Relaxed structures from a DFT study of interstitial As at the 30° Shockley partial in Si (Fd-3m)

They can include metastable forms and reference structures, such as a clean host or a free molecule. Learned potentials proposed many of the starting structures, and made any amorphous part.

The defect in the perfect supercell (AsSi576, charge +3), relaxed in r2SCAN:
577
Lattice="20.0042 -18.8602 0 20.0042 18.8602 0 0 0 15.3993" pbc="T T T"
Si 20.005 -16.496 0.006
Si 22.229 -15.714 0.004
Si 15.558 -13.351 0.005
Si 22.223 -13.358 0.003
Si 17.781 -12.569 0.004
Si 24.447 -12.575 0.004
Si 11.114 -10.213 0.005
Si 17.778 -10.212 0.004
Si 24.439 -10.219 0.001
Si 13.335 -9.427 0.005
Si 20 -9.427 0.003
Si 26.663 -9.432 0.011
Si 13.335 -7.071 0.004
Si 19.998 -7.071 0.001
Si 26.637 -7.077 0.007
Si 8.893 -6.287 0.005
Si 15.556 -6.286 0.003
Si 22.219 -6.283 0.002
Si 8.891 -3.93 0.005
Si 15.556 -3.929 0.003
Si 22.22 -3.926 0.001
Si 28.885 -3.902 0.005
Si 4.45 -3.142 0.005
Si 11.113 -3.146 0.004
Si 17.778 -3.143 0.002
Si 24.44 -3.137 0.003
Si 31.113 -3.121 0.032
Si 4.447 -0.785 0.005
Si 11.113 -0.789 0.004
Si 17.781 -0.786 0.003
Si 24.444 -0.78 0.002
Si 31.109 -0.765 0.005
Si 37.795 -0.772 0.015
Si 0.011 0.008 0.006
Si 6.67 -0.002 0.004
Si 13.337 -0.009 0.004
Si 20.002 0.001 0.002
Si 26.665 0.007 0.004
Si 33.333 0.009 0.024
Si 13.341 2.347 0.008
Si 6.666 2.354 0.004
Si 20.006 2.358 0.003
Si 26.67 2.364 0.004
Si 33.343 2.372 0.003
Si 8.889 3.135 0.004
Si 15.562 3.136 0.003
Si 22.227 3.145 0.003
Si 28.892 3.15 0.007
Si 35.566 3.152 0.008
Si 8.887 5.492 0.007
Si 15.568 5.494 0.007
Si 22.231 5.501 0.004
Si 28.895 5.507 0.005
Si 11.111 6.269 0.006
Si 17.788 6.282 0.003
Si 24.452 6.289 0.004
Si 31.117 6.291 0.006
Si 11.131 8.628 0.028
Si 17.793 8.639 0.008
Si 24.454 8.645 0.005
Si 13.347 9.42 0.015
Si 20.014 9.429 0.004
Si 26.675 9.432 0.005
Si 13.351 11.775 0.035
Si 20.02 11.785 0.011
Si 26.675 11.788 0.005
Si 15.57 12.564 0.003
Si 22.239 12.575 0.007
Si 22.233 14.932 0.007
Si 17.808 15.734 0.001
Si 28.838 -6.252 0.085
Si 35.604 -3.942 0.063
Si 18.896 -15.71 1.931
Si 18.891 -13.354 1.929
Si 25.556 -13.363 1.928
Si 14.447 -12.569 1.93
Si 21.114 -12.571 1.928
Si 14.446 -10.212 1.929
Si 21.11 -10.215 1.927
Si 27.777 -10.225 1.929
Si 10.003 -9.428 1.93
Si 16.669 -9.428 1.929
Si 23.333 -9.429 1.927
Si 29.996 -9.435 1.934
Si 10.003 -7.071 1.93
Si 16.666 -7.071 1.928
Si 23.323 -7.072 1.928
Si 30.011 -7.081 1.946
Si 12.225 -6.287 1.93
Si 18.888 -6.284 1.926
Si 25.542 -6.28 1.935
Si 32.225 -6.28 1.94
Si 5.559 -3.929 1.93
Si 12.224 -3.93 1.929
Si 18.889 -3.928 1.927
Si 25.553 -3.924 1.925
Si 32.23 -3.926 1.941
Si 7.781 -3.144 1.93
Si 14.446 -3.146 1.929
Si 21.11 -3.14 1.926
Si 27.773 -3.128 1.937
Si 34.443 -3.124 1.944
Si 1.115 -0.782 1.932
Si 7.779 -0.787 1.929
Si 14.448 -0.789 1.929
Si 21.112 -0.783 1.927
Si 27.778 -0.773 1.93
Si 34.46 -0.77 1.938
Si 3.338 0.002 1.929
Si 10.002 -0.004 1.928
Si 16.67 -0.002 1.927
Si 23.333 0.004 1.927
Si 30 0.01 1.936
Si 36.682 0.013 1.937
Si 3.333 2.359 1.929
Si 10.002 2.353 1.929
Si 16.673 2.355 1.928
Si 23.337 2.361 1.928
Si 30.005 2.367 1.93
Si 36.677 2.369 1.933
Si 5.556 3.141 1.928
Si 12.225 3.135 1.928
Si 18.894 3.142 1.928
Si 25.558 3.148 1.929
Si 32.228 3.148 1.932
Si 12.23 5.493 1.931
Si 18.899 5.499 1.929
Si 25.562 5.504 1.929
Si 32.23 5.506 1.929
Si 7.775 6.28 1.929
Si 14.452 6.279 1.929
Si 21.12 6.286 1.929
Si 27.784 6.29 1.93
Si 14.461 8.635 1.938
Si 21.123 8.643 1.93
Si 27.785 8.647 1.93
Si 16.678 9.43 1.928
Si 23.344 9.431 1.93
Si 16.683 11.789 1.938
Si 23.346 11.788 1.932
Si 18.904 12.576 1.929
Si 25.567 12.575 1.93
Si 18.899 14.931 1.937
Si 21.122 15.722 1.929
Si 24.442 -10.219 3.85
Si 26.664 -9.432 3.85
Si 26.662 -7.076 3.849
Si 22.214 -6.282 3.85
Si 28.88 -6.278 3.849
Si 22.22 -3.926 3.85
Si 24.441 -3.136 3.85
Si 20.005 -16.497 3.855
Si 22.228 -15.715 3.853
Si 15.558 -13.352 3.855
Si 22.223 -13.358 3.852
Si 17.781 -12.569 3.854
Si 24.446 -12.575 3.851
Si 11.114 -10.214 3.854
Si 17.779 -10.213 3.853
Si 13.336 -9.428 3.854
Si 20.001 -9.428 3.852
Si 13.335 -7.071 3.854
Si 19.995 -7.071 3.852
Si 8.893 -6.286 3.855
Si 15.557 -6.287 3.853
Si 8.891 -3.93 3.854
Si 15.558 -3.93 3.853
Si 28.894 -3.922 3.852
Si 35.576 -3.927 3.857
Si 4.448 -3.142 3.853
Si 11.113 -3.145 3.854
Si 17.779 -3.143 3.852
Si 31.113 -3.131 3.859
Si 4.446 -0.785 3.854
Si 11.114 -0.788 3.853
Si 17.781 -0.786 3.852
Si 24.445 -0.78 3.851
Si 31.119 -0.776 3.856
Si 37.792 -0.778 3.858
Si 0.006 0.006 3.856
Si 6.669 -0.002 3.853
Si 13.336 -0.004 3.853
Si 20.002 0.001 3.852
Si 26.664 0.011 3.853
Si 33.339 0.011 3.859
Si 6.666 2.355 3.852
Si 13.338 2.353 3.852
Si 20.006 2.358 3.853
Si 26.67 2.366 3.853
Si 33.342 2.368 3.856
Si 8.889 3.137 3.852
Si 15.56 3.138 3.852
Si 22.227 3.145 3.853
Si 28.893 3.149 3.856
Si 35.564 3.152 3.857
Si 8.889 5.494 3.851
Si 15.566 5.495 3.852
Si 22.231 5.501 3.854
Si 28.895 5.506 3.855
Si 11.111 6.279 3.851
Si 17.786 6.285 3.852
Si 24.452 6.288 3.854
Si 31.118 6.289 3.854
Si 11.119 8.635 3.851
Si 17.791 8.643 3.853
Si 24.453 8.645 3.855
Si 13.338 9.427 3.852
Si 20.012 9.43 3.853
Si 26.675 9.432 3.855
Si 13.346 11.783 3.855
Si 20.013 11.787 3.855
Si 26.676 11.788 3.855
Si 15.564 12.578 3.856
Si 22.234 12.576 3.854
Si 22.23 14.932 3.854
Si 17.79 15.726 3.857
Si 18.895 -15.711 5.779
Si 18.891 -13.355 5.778
Si 25.556 -13.363 5.775
Si 14.447 -12.569 5.78
Si 21.114 -12.571 5.777
Si 14.446 -10.212 5.779
Si 21.11 -10.215 5.777
Si 27.777 -10.224 5.771
Si 10.004 -9.43 5.779
Si 16.669 -9.428 5.778
Si 23.332 -9.429 5.773
Si 29.996 -9.434 5.767
Si 10.003 -7.073 5.779
Si 16.667 -7.071 5.779
Si 23.323 -7.073 5.772
Si 30.013 -7.079 5.752
Si 12.225 -6.287 5.779
Si 18.888 -6.285 5.777
Si 25.541 -6.28 5.763
Si 32.227 -6.277 5.769
Si 5.557 -3.929 5.779
Si 12.224 -3.93 5.778
Si 18.89 -3.928 5.777
Si 25.552 -3.923 5.774
Si 32.236 -3.922 5.774
Si 7.78 -3.144 5.779
Si 14.447 -3.146 5.777
Si 21.112 -3.14 5.776
Si 27.77 -3.127 5.765
Si 34.455 -3.131 5.776
Si 1.116 -0.782 5.779
Si 7.779 -0.787 5.778
Si 14.449 -0.79 5.776
Si 21.113 -0.784 5.777
Si 27.779 -0.772 5.775
Si 34.458 -0.775 5.778
Si 3.338 0.002 5.779
Si 10.002 -0.004 5.777
Si 16.67 -0.003 5.777
Si 23.334 0.004 5.777
Si 30.002 0.009 5.777
Si 36.679 0.01 5.78
Si 3.333 2.359 5.778
Si 10.002 2.352 5.775
Si 16.673 2.354 5.776
Si 23.338 2.36 5.778
Si 30.006 2.366 5.78
Si 36.677 2.366 5.78
Si 5.556 3.141 5.776
Si 12.224 3.135 5.776
Si 18.894 3.143 5.777
Si 25.559 3.148 5.779
Si 32.228 3.15 5.78
Si 12.23 5.493 5.771
Si 18.898 5.501 5.777
Si 25.563 5.504 5.779
Si 32.229 5.507 5.78
Si 7.774 6.28 5.772
Si 14.451 6.279 5.775
Si 21.12 6.287 5.778
Si 27.785 6.29 5.78
Si 14.461 8.635 5.767
Si 21.122 8.643 5.778
Si 27.786 8.646 5.78
Si 16.679 9.429 5.776
Si 23.343 9.432 5.779
Si 16.682 11.785 5.774
Si 23.345 11.788 5.778
Si 18.903 12.577 5.778
Si 25.566 12.575 5.779
Si 18.902 14.933 5.778
Si 21.123 15.722 5.779
Si 28.833 -6.247 7.606
Si 20.005 -16.497 7.703
Si 22.228 -15.714 7.702
Si 15.558 -13.353 7.704
Si 22.222 -13.358 7.702
Si 17.781 -12.569 7.703
Si 24.445 -12.576 7.699
Si 11.114 -10.214 7.705
Si 17.779 -10.213 7.703
Si 24.439 -10.219 7.7
Si 13.336 -9.428 7.704
Si 20.001 -9.427 7.701
Si 26.662 -9.432 7.688
Si 13.335 -7.071 7.704
Si 19.998 -7.071 7.702
Si 26.635 -7.077 7.691
Si 8.893 -6.287 7.704
Si 15.557 -6.286 7.703
Si 22.22 -6.283 7.699
Si 8.891 -3.93 7.703
Si 15.557 -3.93 7.702
Si 22.221 -3.927 7.702
Si 28.887 -3.897 7.692
Si 35.579 -3.925 7.694
Si 4.449 -3.141 7.705
Si 11.113 -3.146 7.703
Si 17.779 -3.143 7.701
Si 24.443 -3.137 7.699
Si 31.114 -3.13 7.688
Si 4.447 -0.785 7.703
Si 11.114 -0.79 7.701
Si 17.781 -0.787 7.701
Si 24.445 -0.781 7.701
Si 31.118 -0.772 7.702
Si 37.794 -0.778 7.701
Si 0.007 0.007 7.703
Si 6.67 -0.002 7.703
Si 13.337 -0.009 7.701
Si 20.002 0.001 7.701
Si 26.666 0.007 7.7
Si 33.34 0.01 7.698
Si 13.341 2.347 7.696
Si 6.666 2.355 7.701
Si 20.006 2.358 7.701
Si 26.671 2.364 7.704
Si 33.342 2.367 7.704
Si 8.889 3.135 7.7
Si 15.561 3.136 7.701
Si 22.227 3.145 7.702
Si 28.893 3.149 7.704
Si 35.565 3.151 7.703
Si 8.887 5.492 7.694
Si 15.568 5.494 7.696
Si 22.231 5.501 7.702
Si 28.895 5.506 7.705
Si 11.11 6.27 7.695
Si 17.788 6.283 7.703
Si 24.452 6.289 7.704
Si 31.117 6.289 7.705
Si 11.132 8.629 7.672
Si 17.791 8.641 7.698
Si 24.454 8.645 7.704
Si 13.347 9.423 7.689
Si 20.013 9.43 7.704
Si 26.675 9.432 7.704
Si 13.355 11.777 7.674
Si 20.019 11.786 7.697
Si 26.675 11.789 7.704
Si 15.572 12.581 7.697
Si 22.238 12.576 7.703
Si 22.231 14.932 7.704
Si 17.794 15.727 7.701
Si 29.955 -7.034 9.537
Si 18.897 -15.71 9.628
Si 18.891 -13.354 9.628
Si 25.552 -13.363 9.625
Si 14.447 -12.57 9.629
Si 21.114 -12.571 9.627
Si 14.446 -10.213 9.629
Si 21.108 -10.214 9.626
Si 27.748 -10.23 9.625
Si 10.003 -9.429 9.629
Si 16.668 -9.428 9.628
Si 23.331 -9.428 9.623
Si 10.002 -7.072 9.629
Si 16.667 -7.071 9.628
Si 23.325 -7.072 9.626
Si 12.224 -6.287 9.629
Si 18.888 -6.285 9.626
Si 25.546 -6.276 9.619
Si 32.248 -6.259 9.585
Si 5.559 -3.929 9.629
Si 12.224 -3.93 9.628
Si 18.888 -3.928 9.626
Si 25.552 -3.921 9.627
Si 32.227 -3.901 9.619
Si 7.782 -3.145 9.628
Si 14.446 -3.146 9.627
Si 21.109 -3.14 9.625
Si 27.773 -3.131 9.62
Si 34.451 -3.124 9.609
Si 1.116 -0.781 9.627
Si 7.779 -0.789 9.627
Si 14.448 -0.789 9.626
Si 21.113 -0.784 9.626
Si 27.779 -0.773 9.627
Si 34.461 -0.768 9.62
Si 3.339 0.003 9.628
Si 10.003 -0.007 9.627
Si 16.67 -0.003 9.627
Si 23.334 0.004 9.626
Si 30 0.011 9.622
Si 36.684 0.012 9.623
Si 10 2.349 9.623
Si 3.332 2.359 9.627
Si 16.674 2.353 9.626
Si 23.338 2.361 9.627
Si 30.005 2.368 9.63
Si 36.677 2.369 9.628
Si 5.556 3.14 9.626
Si 12.228 3.119 9.622
Si 18.895 3.141 9.627
Si 25.559 3.148 9.628
Si 32.228 3.147 9.628
Si 12.24 5.475 9.602
Si 18.901 5.497 9.626
Si 25.562 5.504 9.629
Si 32.23 5.505 9.631
Si 7.775 6.272 9.619
Si 14.457 6.269 9.627
Si 21.121 6.286 9.628
Si 27.784 6.29 9.629
Si 14.468 8.627 9.6
Si 21.124 8.642 9.627
Si 27.785 8.647 9.629
Si 9.977 9.395 9.583
Si 16.687 9.426 9.63
Si 23.345 9.431 9.629
Si 16.7 11.784 9.604
Si 23.345 11.788 9.628
Si 18.918 12.576 9.625
Si 25.566 12.575 9.629
Si 18.902 14.932 9.622
Si 21.125 15.723 9.63
Si 24.431 -10.22 11.55
Si 31.086 -7.897 11.531
Si 26.636 -7.081 11.549
Si 22.218 -6.282 11.55
Si 28.848 -6.254 11.548
Si 35.61 -3.924 11.498
Si 31.118 -3.114 11.538
Si 37.798 -0.767 11.546
Si 33.334 0.01 11.535
Si 13.413 11.811 11.546
Si 20.006 -16.494 11.553
Si 22.23 -15.714 11.553
Si 15.558 -13.351 11.555
Si 22.222 -13.357 11.552
Si 17.781 -12.569 11.553
Si 24.446 -12.576 11.551
Si 11.114 -10.213 11.554
Si 17.778 -10.212 11.553
Si 13.336 -9.428 11.554
Si 20 -9.427 11.551
Si 26.654 -9.434 11.551
Si 13.335 -7.071 11.554
Si 19.997 -7.071 11.551
Si 8.893 -6.287 11.554
Si 15.557 -6.286 11.553
Si 8.891 -3.93 11.554
Si 15.556 -3.93 11.552
Si 22.218 -3.926 11.55
Si 28.892 -3.895 11.554
Si 4.45 -3.143 11.554
Si 11.113 -3.146 11.553
Si 17.778 -3.143 11.551
Si 24.439 -3.136 11.55
Si 4.445 -0.787 11.553
Si 11.114 -0.789 11.552
Si 17.781 -0.787 11.552
Si 24.444 -0.78 11.551
Si 31.109 -0.759 11.554
Si 0.015 0.01 11.553
Si 6.668 -0.007 11.553
Si 13.337 -0.008 11.552
Si 20.002 0 11.551
Si 26.665 0.008 11.551
Si 6.66 2.349 11.552
Si 13.341 2.349 11.551
Si 20.006 2.357 11.552
Si 26.67 2.365 11.553
Si 33.343 2.373 11.557
Si 8.886 3.12 11.551
Si 15.563 3.134 11.551
Si 22.227 3.144 11.552
Si 28.891 3.15 11.554
Si 35.566 3.152 11.553
Si 8.862 5.476 11.55
Si 15.571 5.491 11.551
Si 22.231 5.501 11.553
Si 28.895 5.507 11.554
Si 11.112 6.157 11.55
Si 17.791 6.28 11.552
Si 24.452 6.289 11.554
Si 31.117 6.29 11.554
Si 11.116 8.525 11.55
Si 17.796 8.636 11.551
Si 24.454 8.645 11.554
Si 13.382 9.392 11.551
Si 20.017 9.427 11.553
Si 26.675 9.432 11.554
Si 20.018 11.783 11.552
Si 26.675 11.789 11.554
Si 15.654 12.585 11.557
Si 22.238 12.575 11.554
Si 22.233 14.931 11.553
Si 17.819 15.739 11.56
Si 18.896 -15.714 13.479
Si 18.889 -13.356 13.478
Si 25.553 -13.362 13.477
Si 14.447 -12.568 13.48
Si 21.113 -12.573 13.477
Si 14.446 -10.212 13.479
Si 21.107 -10.216 13.476
Si 27.751 -10.228 13.475
Si 10.003 -9.429 13.479
Si 16.668 -9.427 13.478
Si 23.33 -9.429 13.477
Si 10.003 -7.072 13.479
Si 16.666 -7.071 13.478
Si 23.325 -7.073 13.474
Si 12.224 -6.286 13.478
Si 18.888 -6.284 13.476
Si 25.545 -6.277 13.479
Si 32.257 -6.275 13.512
Si 5.558 -3.929 13.479
Si 12.223 -3.93 13.478
Si 18.888 -3.928 13.476
Si 25.547 -3.922 13.475
Si 32.176 -3.917 13.483
Si 7.781 -3.145 13.479
Si 14.446 -3.146 13.477
Si 21.11 -3.14 13.476
Si 27.767 -3.131 13.481
As 34.465 -3.133 13.481
Si 1.117 -0.78 13.48
Si 7.779 -0.789 13.478
Si 14.448 -0.789 13.478
Si 21.112 -0.784 13.476
Si 27.776 -0.773 13.477
Si 34.455 -0.706 13.479
Si 3.34 0.003 13.479
Si 10.002 -0.007 13.478
Si 16.67 -0.003 13.477
Si 23.333 0.004 13.477
Si 29.997 0.014 13.48
Si 36.701 0.008 13.48
Si 10 2.349 13.48
Si 3.333 2.36 13.478
Si 16.674 2.354 13.477
Si 23.337 2.361 13.477
Si 30.003 2.37 13.479
Si 36.671 2.37 13.48
Si 5.558 3.14 13.478
Si 12.228 3.119 13.48
Si 18.895 3.141 13.477
Si 25.558 3.148 13.478
Si 32.226 3.151 13.48
Si 12.241 5.475 13.498
Si 18.901 5.498 13.479
Si 25.562 5.504 13.479
Si 32.228 5.509 13.48
Si 7.777 6.273 13.482
Si 14.458 6.269 13.475
Si 21.121 6.286 13.478
Si 27.784 6.29 13.479
Si 14.468 8.627 13.502
Si 21.124 8.642 13.479
Si 27.786 8.647 13.479
Si 9.981 9.396 13.515
Si 16.689 9.421 13.476
Si 23.345 9.431 13.479
Si 16.707 11.777 13.497
Si 23.345 11.787 13.48
Si 18.922 12.574 13.482
Si 25.566 12.574 13.479
Si 18.911 14.929 13.482
Si 21.131 15.724 13.479
Si 29.961 -7.038 13.551
